DFT results

Fe4Pd3Ni (space group I4/mmm), (001)-plane biaxial strain: -1.6% by r2SCAN -> net spin moment 1.69 μ_B/atom
InCrO2 (space group C2/m), (010)-plane biaxial strain: +1.5% by PBEsol -> net spin moment 0.00 μ_B/atom
MgRhCo2C (space group P4/mmm) by LDA (remark: doubtful: the smearing may have much effect on the result) -> net spin moment 0.08 μ_B/atom
CaInVF6 (space group P312), +2% uniaxial strain along [0001] by r2SCAN -> net spin moment 0.22 μ_B/atom
Mn2AlIn (space group P4/mmm) by PBEsol -> net spin moment 1.26 μ_B/atom
Y3Co7Ru2 (space group R-3m) by PBEsol -> net spin moment 0.41 μ_B/atom
Ti2Cu3Ni (space group Cmmm), using the Ti2Cu3Al cell parameters by r2SCAN -> net spin moment 0.35 μ_B/atom
Mn2Ru5RhGa4 (space group Cm) by HSE06 (remark: not the ground state) -> net spin moment 0.50 μ_B/atom